At the PBEsol level, sodium lithium niobium oxide (NaLiNb4O10) (No. 12) shows a volume of 12.1 Å³ per atom.
At the MACE-MPA-0+D3(BJ) (machine-learned potential) level, K1 Na2 Nb2 O9 Ta1 (No. 6) shows a volume of 12.9 Å³ per atom.